With r2SCAN, we obtain for an extra Sn atom in amorphous TiO2 (charge +4, mean over cells) (remark: a learned potential made the glass) a Bader charge of Sn at the start of migration of 2.60 e, a total spin moment at the initial state (IS) of the hop of 0.0 Bohr magnetons, a distance from Sn to its nearest atom at the start of migration of 2.00 Å and a distortion energy of the amorphous matrix in the initial state of migration of 6.13 eV.

Calculations on Sn diffusion by exchange with a vacancy in purple plague (space group Fm3̄m, no. 225) (on Al's site, paired with a vacancy of Al) with r2SCAN yield a Bader charge of Sn in the lowest-energy configuration of 0.45 e, a magnetic moment of Sn in the lowest-energy state of 0 Bohr magnetons, a defect-induced volume change upon relaxation, lowest-energy state of 5.5 Å^3, a nearest tin-gold separation in the lowest-energy state of 2.69 Å and a nearest tin-aluminum separation in the lowest-energy state of 3.06 Å.

Calculations on a Sn atom (in Br3Sn; bonded to 3 Br, and to 2 O of the surface) of the adsorbed product of the step O-H* + SnBr4 → O-SnBr3* + HBr on hydroxylated wurtzite ZnO(0001) (5.6 bridging OH/nm²) (coverage 0.92 per nm²) with r2SCAN on r2SCAN+rVV10 geometries (remark: the slab has an unscreened polarization field; the product may have lower forms) yield a Bader effective charge of tin in the ground state of 2.05 e.

Calculations on a Sn_Si center in trimolybdenum silicide (space group Pm3̄n, no. 223) with r2SCAN yield a Sn Bader charge of -0.31 e, a Sn site moment, m(Sn) of 0 Bohr magnetons, a relaxation volume of 8.0 Å^3 and a shortest Sn-Mo interatomic distance of 2.80 Å.

Calculations on a surface Sn atom (bonded to 5 O, and to F of the adsorbate; 1.4 Å below the adsorbate-free surface's top heavy atom) beside reacted MoF6 (split into F5Mo (on O and Sn) and F (on Sn)) on pristine (110) facet of rutile-type SnO₂ (coverage 0.78 per nm²) with r2SCAN on r2SCAN+rVV10 geometries (remark: other products may be lower) yield a Bader effective charge of tin in the ground state of 2.60 e and a final-state Bader charge of Sn, including the core-hole charge of 2.92 e.

Calculations on a Sn atom (bonded to 4 Cl, and to O of the surface) of intact adsorbed SnCl4 on monoclinic HfO₂(1̄11) hydroxylated to 2.3 bridged and 2.3 terminal OH groups/nm² (coverage 0.76 per nm²) with r2SCAN on r2SCAN+rVV10 geometries (remark: a bond of the surface opens) yield a Bader effective charge of tin in the ground state of 2.15 e, a final-state Bader charge of Sn, including the core-hole charge of 2.32 e and a number of electrons gained by the adsorbate on core-hole formation from Bader analysis, which overestimates the charge transfer of 0.27.

With r2SCAN, we obtain for a Sn_Si center in titanium monosilicide (space group Pnma, no. 62) a Sn Bader charge of -0.95 e, a Sn site moment, m(Sn) of 0 Bohr magnetons, a relaxation volume of 10.9 Å^3, a shortest Sn-Si interatomic distance of 2.56 Å and a shortest Sn-Ti interatomic distance of 2.63 Å.

Calculations on a Sn_Al center in rhombohedral perovskite lanthanum aluminate (charge -1, atom: Sn with 6 O at 2.11 to 2.20 Å, part of the defect) with r2SCAN yield a ground-state partial charge on tin from Bader analysis of 1.62 e.

Calculations on a Sn atom (in C5H14NOSn; bonded to O, C and N, and to 2 O of the surface) of the adsorbed product of the step O-Sn(iPr)(NMe2)2* + H2O → O-Sn(iPr)(NMe2)(OH)* + HNMe2 (earlier: Sn(iPr)(NMe2)3 binds at O-H and loses NMe2 as HNMe2) on a-InGaZnO₄ with OH coverage of 6.9 nm⁻² (coverage 0.86 per nm²) with r2SCAN on r2SCAN+rVV10 geometries (remark: one small patch, and a learned potential made the glass; the surface is metastable, as it has a lower form; the product may have lower forms) yield a Bader effective charge of tin in the ground state of 2.13 e, a final-state Bader charge of Sn, including the core-hole charge of 2.34 e and a number of electrons gained by the adsorbate on core-hole formation from Bader analysis, which overestimates the charge transfer of 0.32.